We ran PBEsol on Ti$_2$Ag$_5$Au in Cmmm and found that its density of states within about 0.4 eV of the Fermi level is 0.852 states/eV per atom, its spin polarisation near the Fermi level is 12.20 %, its shear modulus (Hill average) is 48.11 GPa, its Young's modulus (Hill average) is 129.4 GPa, its highest zone-centre vibration of the computed cell is 220.8 cm⁻¹ and its largest spin moment on one atom is 0.476 μB.
We ran HSEsol on Mg$_5$CdPt$_4$Au$_2$ in I4/mmm (pressurized to 10 GPa) and found that its density of states within about 0.4 eV of the Fermi level is 0.192 states/eV per atom.
We ran r2SCAN+rVV10 on Ta$_2$NbC$_2$N in Cm and found that its density of states within about 0.4 eV of the Fermi level is 0.584 states/eV per atom.
We ran PBEsol on Ta$_3$GeAs$_5$ in C2 and found that its density of states within about 0.4 eV of the Fermi level is 0.495 states/eV per atom, its shear modulus (Hill average) is 59.27 GPa, its Young's modulus (Hill average) is 158.0 GPa, its highest zone-centre vibration of the computed cell is 223.5 cm⁻¹, its energy of mixing from TaGe2 and TaAs2 in the P6222 structure is 11.85 meV/atom and its Poisson's ratio (Hill average) is 0.333.